First-principles data

- polar orthorhombic (Pca21) Hf0.5Zr0.5O2 with Y on 6.25% of the cation sites and Ta on 6.25% of the cation sites, (001) film at 0% biaxial strain, one quasi-random Hf14Zr14Y2Ta2O64 cell, single domain, axis 1 the long one and 3 along the polarization as counted from fluorite: DFT-LDA (remark: not checked against measurements) effective piezoelectric coefficient d33,f of a clamped film along the film normal -4.34 pm/V
- interstitial H in amorphous In-Ga-Zn oxide (In:Ga:Zn = 3:1:2), charge -1, with H bonded to In at 1.74 Å, and 2.88 Å from the nearest O: r2SCAN meta-GGA (remark: a learned potential made the glass; this method's wavenumbers just missed their lab check) ω_max of H (harmonic) 1706 cm^-1, Bader atomic charge of H -0.36 e
- diamond cubic Si, substitutional Cl impurity (ClSi), charge-state-specific ground-state geometry: r2SCAN meta-GGA (remark: the spin is unsure; one charge would lose its carrier to a band) trap level Et − Ev (+2/+1) -0.08 eV, linear pressure coefficient of ε(+2/+1) − E_VBM -4 meV/GPa, pressure coefficient of the (+2/+1) transition level relative to the conduction band, as depth below the CBM -13 meV/GPa
- the reaction CH3CHNHCH3* → CH3CNHCH3* + H* on Ni-terminated δ-Ni2Si(100) (axes b < a < c): RPBE//rev-vdW-DF2 (remark: not checked against measurements) ΔE_rxn (species adsorbed separately) 0.17 eV
- gaseous SnMe3(iPr), name: isopropyltrimethyltin: ωB97M-V//ωB97X-D3(BJ) cation relaxation energy (E_relaxed − E_neutral geometry) -0.97 eV
- alpha-quartz SiO2 [P3_221], Ge-C pair (GeSi–CO), C1 geometry, q = -1: HSE06 at r²SCAN's lattice length of the defect's C-Si bond 1.763 Å
- gaseous TeS, name: tellurium monosulfide: ωB97X-D3(BJ) d(Te–S) 2.198 Å
- amorphous indium gallium zinc oxide with an atomic ratio of In:Ga:Zn = 1:1:4, Zn atom (neighbours O at 1.91, 2.02 and 2.03 Å; H at 1.67 Å; nearest metal Zn at 2.86 Å; 1.67 Å from the defect) at an O vacancy holding two H (charge 0; as two H on metals; the missing O was bonded to 1 Ga and 2 Zn; nearest metals Zn at 1.8 Å, Zn at 1.9 Å, Ga at 2.4 Å, Zn at 3.3 Å and Ga at 3.3 Å): LAK on r²SCAN geometries (remark: such values missed their lab check; a learned potential made the glass) zinc-67 quadrupolar coupling C_Q 17.5 MHz, quadrupolar asymmetry parameter ηQ 0.03
- an isolated pair of neutral Cu atoms, lowest electronic state found, head-on collision, by centre-of-mass energy: scalar-relativistic CCSD(T) (remark: not checked against measurements; less sure, as one determinant describes the pair poorly) closest-approach distance at 30 eV 1.219 Å
- amorphous Si3N4 with surface densities of 4.3 NH2 and 4.3 NH per nm², reaction [C5H7O2]* + Mo(NtBu)2(NMe2)2 → NMe2* + [C5H7O2]Mo(NtBu)2(NMe2) (Mo(NtBu)2(NMe2)2 = bis(tert-butylimido)bis(dimethylamido)molybdenum) at a full inhibitor layer of acetylacetone (enol) (bound by Hacac + NH2* → C5H7O2* + NH3; 3.4 per nm²), surface cell area 1.16 nm²: HSE06-D3(BJ)//r²SCAN+rVV10 (remark: not checked against measurements; crowded by its periodic images; from a constrained structure, not a true saddle; its edge-sharing tetrahedra may be unusually reactive; one patch of a glass that a learned potential made; the slab has a lower form) activation energy Ea referenced to the adsorbed state 5.92 eV
- wurtzite GaN with Mg on 8.33% of the cation sites and Ge on 8.33% of the cation sites, stress-free, one quasi-random Ga40Mg4Ge4N48 cell: DFT-LDA (remark: not checked against measurements) c-axis longitudinal acoustic velocity with piezoelectric stiffening 8.03 km/s
- CH3NC(CH3)NCH2 adsorbed on Co/Si-terminated CoSi(100): r²SCAN+rVV10//rev-vdW-DF2 (remark: the same calculation in rev-vdW-DF2 missed its lab check on binding energies; the slab's lower magnetic state isn't used) Gibbs free energy change on adsorption (harmonic) at 200 °C and 10 Pa -1.88 eV, Gibbs free energy change on adsorption (harmonic) at 300 °C and 10 Pa -1.57 eV, Gibbs free energy change on adsorption (harmonic) at 400 °C and 10 Pa -1.27 eV
- low-density a-InGaZnO4 (ρ = 5.24 g/cm³), O atom (bonded to 1 In and 2 Zn; 3.96 Å from the defect) at interstitial H (charge -1; as a hydroxyl; nearest metals Zn at 2.4 Å, Zn at 2.5 Å, Zn at 2.6 Å, In at 3.1 Å and Ga at 3.3 Å): r2SCAN meta-GGA (remark: such values missed their lab check; a learned potential made the glass; metals trap two of the electrons, and in HSE06 such forms are almost never as stable as charge +1; includes a lasting rearrangement of the glass) ¹⁷O quadrupolar coupling constant C_Q 4.93 MHz, quadrupolar asymmetry parameter ηQ 0.22
- Ir [Fm-3m], shear displacement of 1/6[11-2] across the (111) slip plane, 3% compressive strain normal to the plane, including the work done against the constant normal stress: LDA on r²SCAN geometries (remark: not checked against measurements) γ_usf with in-plane atomic positions held fixed and relaxation along the plane normal 913 mJ/m², generalized stacking fault energy (GSFE) at the end of the slip path, relaxed only normal to the fault plane 401 mJ/m²
- gaseous Mo(O)MeCl, name: chloro(methyl)oxomolybdenum: binary-encounter-Bethe (BEB) theory on Hartree-Fock orbitals with an ωB97M-V threshold (remark: not checked against measurements; Hartree-Fock's electronic state may differ from DFT's) total ionization cross section at an incident electron energy of 70 eV 11.3 Å², total ionization cross section at an incident electron energy of 100 eV 11.1 Å², total ionization cross section at an incident electron energy of 200 eV 9.03 Å², total ionization cross section at an incident electron energy of 500 eV 5.39 Å², total ionization cross section at an incident electron energy of 1000 eV 3.29 Å²
- gaseous RuF3(OH)⁻, quartet, anion of: trifluoro(hydroxo)ruthenium: ωB97X-D3(BJ) highest Hirshfeld spin population among the fluorine atoms 0.13, integrated spin density on the OH ligand (Hirshfeld partitioning) 0.16